a-SiO2 with a surface OH coverage of 4.1 per nm², bis(cyclopentadienyl)dimethylhafnium adsorbed on a full inhibitor layer of (dimethylamino)trimethylsilane (bound by SiMe3(NMe2) + H* → SiC3H9* + C2H7N; 2.8 per nm²), 1.45 nm² cell by rev-vdW-DF2//r2SCAN+rVV10 (remark: not checked against measurements; one patch of a glass that a learned potential made; the slab has a lower form) -> adsorption energy for molecular (undissociated) adsorption, negative if favourable -0.50 eV